First-principles data

Formula, Space group, Method, Rigidity modulus [GPa], Modulus of elasticity [GPa]
monoclinic Mg7In2, C2/m, DFT-r2SCAN, 20, 52
orthorhombic nickel arsenate (Ni3(AsO4)2), Cmce, DFT-r2SCAN, 76, 196
antiperovskite La3InN, -, DFT-r2SCAN, 45, 112
rhombohedral Sc2SbS, R-3m, r²SCAN+rVV10, 55, 135
tetragonal Ti3Ru2, P4/mmm, DFT-r2SCAN, 98, 250
Ni5Ga6, P-3m1, DFT-r2SCAN, 57, 151
orthorhombic Ti3GeO, Cmcm, DFT-r2SCAN, 86, 223
orthorhombic BaB4S7, Pmn21, DFT-r2SCAN, 54, 129